Simulation summary

Formula & System & Method & Remark & Result \\
\hline
C vacancy with added H near the interface of nitrided SiO2 on the polar faces of 4H-SiC & interface 1 of nitrided SiO2 on Si-face 4H-SiC (0001), 3.8 Å into the 4H-SiC & r2SCAN & one site in one model; the passivant doesn't stay bonded at the defect; the defect moves or rebonds away from this site; not checked against measurements & energy required to remove the H atom to a free neutral atom at fixed defect charge -1 2.59 eV; energy required to remove the H atom to a free neutral atom at fixed defect charge -2 1.83 eV; E_b vs. free H atom (E_F = E_c of 4H-SiC, > 0 if bound) 2.04 eV \\
H-containing S_Si complex near the interface of HfO2/SiO2 on Si0.75Ge0.25(001) coherently strained to Si & 2.5 Å from interface 1 into the Si0.75Ge0.25, whose upper (001) face abuts SiO2 & HSE06 & one site in one model; includes a wider rearrangement of the stack; not checked against measurements & energy required to remove the H atom to a free neutral atom at fixed defect charge +1 2.79 eV; hydrogen binding energy referenced to the free atom (Fermi energy at the Si0.75Ge0.25 valence-band maximum, positive if favourable) 2.77 eV; binding energy relative to an isolated H atom with the Fermi level at midgap of Si0.75Ge0.25 (positive = bound) 2.79 eV; H binding energy E_b (free-atom reference, positive if bound, E_F at the Si0.75Ge0.25 CBM) 2.74 eV \\